{"compound": "GeTe3Y", "space_group": "P-31m", "method": "HSE06+D3(BJ)", "E_form [eV per atom]": -0.9}